Measurements on Cd2GeO4 (amorphous) find an electron mass of 0.33 m_e. HSE06 with spin-orbit coupling where it matters, over all directions gives olivine-type Cd₂GeO₄ an electron band mass of 0.28 m0.

In experiments on NdCo2B2 (I4/mmm), the saturation moment per atom is 0.252 μB. r2SCAN gives NdCo2B2 (I4/mmm) (remark: 4f moments left out) a net magnetization of 0.00 Bohr magnetons per atom.

r2SCAN+rVV10 predicts that Cs₈Cu₁₆IrSe₃₂V₇ (P1) has a net magnetization of 0.00 Bohr magnetons per atom.

r2SCAN+rVV10, with faces that a learned potential relaxed and DFT didn't predicts that AsPdS (P2₁3) has an energy of formation of a 5 nm nanocrystal based on surface slabs optimised with an ML potential instead of DFT of -0.305 eV per atom.

r2SCAN predicts that BaCa₃O₈Pb₂(001) (Pm) has a surface energy σ of 1.01 J m-2.

r2SCAN predicts that AlHfTi (P6₃/mmc) has a D_calc of 7.75 g/cc, an energy relative to competing phases of 19 meV/atom, a cohesive energy of the solid of 5.22 eV per atom and an electronic DOS g(E_F) of 0.86 per eV per atom.

optB86b-vdW gives SmSI-type ClHfN a formation energy per atom of -2.05 eV per atom.

r2SCAN+rVV10 predicts that Au₂SSnTe₃Zn (Cm) has an average volume per atom of 28.5 Å^3/atom.

r2SCAN+rVV10 predicts that Cu₇Si (P6̄m2) has a shear modulus of 58 GPa and a Young modulus of 158 GPa.

G0W0 with the Wannier-Mott model (from r2SCAN) gives AsErOZn (P4/nmm) (remark: with the binding by the Wannier-Mott model; 4f levels left out) a theoretical E_g^opt (G0W0+BSE) of 2.05 eV and a G0W0-BSE energy of the first direct exciton of 2.05 eV.

Measurements on InSb (F-43m) find a shear modulus of 23 GPa (isotropic average) and a Young's modulus of 61.9 GPa (zincblende, isotropic polycrystal average). LDA predicts that zinc-blende InSb has a shear modulus of 22 GPa and a Young modulus of 58 GPa.

r2SCAN+rVV10 predicts that double perovskite Ba₂O₆ScTa has a net magnetization of 0.00 Bohr magnetons per atom.